Simulation summary

PtAlO<sub>4</sub> in Cmmm, #65 | SevenNet-l3i5 (machine-learned potential) | B<sub>0</sub>: 198 GPa